First-principles data

1. CdAl2SnSb4 (cadmium aluminum tin antimonide) (space group No. 8): DFT-PBEsol formation energy -0.03 eV per atom
2. TaTe4 (space group P4/mcc): DFT (LDA) formation energy -0.20 eV per atom
3. Co-Pt-Cu compound Co2PtCu4 (space group No. 160), -3.6% biaxial strain in (0001), no Poisson relaxation: DFT-PBEsol mean density of states in a window of roughly ±0.2 eV centred on E_F 0.719 states/eV per atom, spin polarization near the Fermi level -54.51 %, maximum local spin moment 1.642 μ_B, E(ε) − E(0) 54.00 meV per atom, average in-plane normal stress (+ tensile, − compressive) -22.29 GPa
4. half-Heusler NiVAs: SevenNet-l3i5 (machine-learned potential) longitudinal acoustic velocity (polycrystalline average) 4.641 km s⁻¹, polycrystalline transverse sound velocity 1.827 km s⁻¹, θ_D from the mean sound velocity 250.2 K
5. GaB3N3P (space group No. 156): GW (G0W0@PBE) calculated band-gap energy 1.27 eV
6. manganese (Mn) (space group No. 229): MACE-MPA-0 (machine-learned potential) (remark: not the ground state) Hill shear modulus 77.23 GPa, Hill-averaged Young's modulus 189.3 GPa, elastic stiffness coefficient c11 161.3 GPa, elastic stiffness coefficient c12 91.63 GPa, elastic stiffness coefficient c44 130.5 GPa [lab value: Mn (I-43m): shear modulus 76 GPa, Young's modulus 201.6 GPa (298 K)]
7. InGaAl2P4 (indium gallium aluminum phosphide) (space group No. 160): DFT-r2SCAN calculated band-gap energy 1.52 eV
8. SnCdO2 (tin cadmium oxide) (space group No. 8): rev-vdW-DF2 electron effective mass 1.19 m0
9. In2SbAs (space group No. 115): DFT-PBEsol (remark: without LO-TO splitting) ω_max(Γ) 196 1/cm
10. In2SeS (space group R3m): PBE+D3 Hill shear modulus 15.41 GPa, Hill-averaged Young's modulus 39.15 GPa, elastic stiffness coefficient c11 68.60 GPa, elastic stiffness coefficient c12 22.41 GPa, elastic stiffness coefficient c13 14.50 GPa
11. Mn-Co-In compound Mn3Co3In2 (space group No. 115): PET-OMat-S (machine-learned potential) softest optical mode frequency at q = 0 (negative if unstable) 48.29 1/cm
12. Bi2ScAlO6 (bismuth scandium aluminum oxide) (space group No. 123), with the lattice vectors of Bi2FeAlO6: DFT-PBE calculated smallest direct gap 1.369 eV